Calculations on WRu2 (space group P-3m1) with DFT (LDA) yield a volume per atom of 14.2 A^3/atom.